Simulation summary

compound, space group, system, functional, remark, result, experiment
fcc Ag(311) surface, -, film thickness 15.9 Å, WC, doubtful: it includes the strain energy of another functional's geometry, surface energy per unit area 1.2 J/m2, Ag (Fm-3m): mean surface energy = 1.086 J/m²
HfTa2Cr8Al, P3m1, "neutral Cr vacancy (site 1 of 4), 36-atom cell", HSE06, -, mean density of states in a window of roughly ±0.4 eV centred on EF 0.532 states/eV per atom, -
Pd5Ni7 intermetallic, -, "slab cut parallel to the (100) plane, t_film ≈ 12 Å, surface ∥ parent {10-12}_hex, Ge replacing the outermost Pd", r²SCAN, -, magnetic moment per atom 0.5 μB/atom, -
monoclinic Y4Lu4C3N, "C2/m, #12", -, BLYP, -, mean density of states in a window of roughly ±0.4 eV centred on EF 0.745 states/eV per atom, -
ScFe2SiC, Cmcm, -, PBEsol+SOC, -, mean density of states in a window of roughly ±0.4 eV centred on EF 0.854 states/eV per atom, -
HfZrMoIr, F-43m, "(110) surface, 11.5 Å film", r2SCAN+SOC, doubtful: it includes the strain energy of another functional's geometry, surface energy per unit area 2.4 J/m2, -
cubic Ir7Al intermetallic, "Fm-3m, #225", "mercury replacing aluminum, site fraction 1/4", PBEsol+SOC, -, mean density of states in a window of roughly ±0.4 eV centred on EF 0.843 states/eV per atom, -
monoclinic Y2IrNi intermetallic, "P21/m, #11", "(100)-oriented surface, film thickness 5.2 Å", r²SCAN, -, mean density of states in a window of roughly ±0.2 eV centred on EF 0.651 states/eV per atom, -